{"compound": "an adlayer of SiH on Pt(111)", "system": "1.29 nm² cell", "method": "rev-vdW-DF2", "remark": "the surface itself rearranges; may be far too high, as forms that rebuild the surface were set aside", "work function (7.8 per nm²) [eV]": 4.52, "mean Bader charge per adsorbate (7.8 per nm²) [e]": 1.29}
{"compound": "a-HfO2 (6.7 OH/nm²)", "system": "reaction Hf(NMe2)4 → HfC8H24N4(H)* (in which the surface's O-H bond parts, with what it took from the surface in brackets; Hf(NMe2)4 = tetrakis(dimethylamido)hafnium) at a full inhibitor layer of 1,3-dimethylimidazol-2-ylidene (bound by IMe + H* → C5H9N2*; 0.8 per nm²), 1.19 nm² cell", "method": "optB88-vdW//r2SCAN+rVV10", "remark": "not checked against measurements; one patch of a glass that a learned potential made", "transition-state energy (relative to the separated reactants) [eV]": -1.42, "shift of the transition-state energy by the inhibitor (inhibited less uninhibited surface, each at its best site) [eV]": 0.86}
{"compound": "initially bare AlN(10-10) surface at HCl coverage of 3.2 nm⁻²", "system": "removal of one surface atom as AlCl3(g), 0.93 nm² cell", "method": "HSE06//r2SCAN+rVV10", "remark": "not checked against measurements; an upper bound", "removal energy (at the easiest site found, with any ligands taken from the surface) [eV]": 6.89}
{"compound": "amorphous phase of In-Ga-Zn-O with 2:1:3 cation stoichiometry", "system": "Ga atom (bonded to 4 O at 1.84 to 1.89 Å) (the higher in coupling of 2 such), defect-free, quenched sample 2", "method": "LAK on r2SCAN geometries", "remark": "such values missed their lab check; a learned potential made the glass", "quadrupole coupling C_Q of ⁷¹Ga [MHz]": 15.7}